Calculated properties

LaCrO3 [R-3c], (10-14) surface by r²SCAN+U → surface energy 1.46 J/m²